Calculated properties

r2SCAN+rVV10 run on short-circuited Cr/PbTiO3/Cr heterostructure (tetragonal P4mm film, all layers (001)-oriented), 17 cation planes thick, ending in PbO, bcc Cr strained to fit the film, abrupt single-domain model, at the interface that the polarization points toward (remark: not checked against measurements) finished: areal density of contacts from the film's O to the electrode's Cr = 6.6 per nm², shortest length of contacts from the film's O to the electrode's Cr = 1.99 Å, mean length of contacts from the film's O to the electrode's Cr = 1.99 Å, areal density of contacts from the film's Pb to the electrode's Cr = 33.2 per nm², shortest length of contacts from the film's Pb to the electrode's Cr = 2.58 Å, mean length of contacts from the film's Pb to the electrode's Cr = 3.21 Å